DFT results

At the MGGAC level, Se(i)^{×} in ordered MgSe0.5Te0.5 (R3m, No. 160) (supercell size: 52 atoms) shows a calculated widest gap near the Fermi level of 3.075 eV and a calculated gap between filled and empty levels of 3.075 eV.
According to WC, V(Rb)^{×} in Rb2LiInF6 (Fm-3m, No. 225) (supercell size: 40 atoms) (remark: doubtful: the moment doesn't fit the electron count, so bands are partly filled on this k-mesh) has a calculated widest gap near the Fermi level of 5.595 eV and a calculated gap between filled and empty levels of 0.000 eV.
According to DD-r²SCANH, CsHg2GaTe4 (I222, No. 23) has a calculated widest gap near the Fermi level of 2.391 eV and a calculated gap between filled and empty levels of 2.391 eV.
According to PBE0, Te(I) in FrIBrCl (R3m, No. 160) (1 in every 8 substituted) (remark: doubtful) has a calculated widest gap near the Fermi level of 1.766 eV and a calculated gap between filled and empty levels of 1.766 eV.
According to HSE06, LiH3Se2O6 (P1) has a calculated widest gap near the Fermi level of 5.995 eV and a calculated gap between filled and empty levels of 5.995 eV. Measurements on LiH3Se2O6 (Pc) find an optical gap of 4.9 eV (single crystal, 293 K, optical absorption edge).
At the PBE0 level, Mn(Sc) in ScInTe3 (Cc, No. 9) (1 in every 6 substituted) (remark: doubtful: the moment doesn't fit the electron count, so bands are partly filled on this k-mesh) shows a calculated widest gap near the Fermi level of 1.137 eV, a calculated gap between filled and empty levels of 0.000 eV, a net spin moment of the cell of 4.25 μB and a largest spin moment on one atom of 4.370 μB.
At the N12 level, Si(Sn) in K2NiF4-type Ba2SnO4 (1 in every 5 substituted) shows a calculated widest gap near the Fermi level of 2.735 eV and a calculated gap between filled and empty levels of 2.735 eV.
According to GW (G0W0@HSE06), V(S)^{×} in ordered Mg0.5Cd0.5S (P-4m2, No. 115) (supercell size: 32 atoms) has a calculated widest gap near the Fermi level of 3.692 eV and a calculated gap between filled and empty levels of 3.692 eV.